Computed values

compound, symmetry, method, remark, mixing energy relative to Au2MgSiS3Se and Au2MgGeS3Se in the Cm structure [meV/atom]
Au4Mg2SiGeS6Se2, Cm, WC, doubtful: it includes the strain energy of another functional's geometry, 0.453